Calculated properties

According to transition-state theory on r2SCAN+rVV10, (ethylcyclopentadienyl)(pyrrolyl)ruthenium adsorbed on a full inhibitor layer of (dimethylamino)trimethylsilane (bound by SiMe3(NMe2) + H* → SiC3H9* + C2H7N; 2.8 per nm²), less one molecule per cell, on amorphous SiO2 with 4.1 OH per nm² (1.45 nm² cell, gas at 10 Pa) (remark: not checked against measurements; one patch of a glass that a learned potential made; the slab has a lower form; with estimated vibrations) has a log10(equilibrium coverage) of the molecularly adsorbed species at 250 °C, as a fraction of sites and with reactions neglected of -7.8.

At the transition-state theory on ωB97M-V//r2SCAN+rVV10 level, tetrakis(dimethylamido)hafnium adsorbed on a full inhibitor layer of 1,2-ethanedithiol (bound by ethanedithiol + OH* → C2H5S2* + H2O; 3.3 per nm²) on a-HfO2 with a surface OH coverage of 6.7 per nm² (1.19 nm² slab cell, gas phase at 10 Pa) (remark: not checked against measurements; one patch of a glass that a learned potential made; with estimated vibrations) shows a log10(equilibrium coverage) of the molecularly adsorbed species at 250 °C, as a fraction of sites and with reactions neglected of -7.3.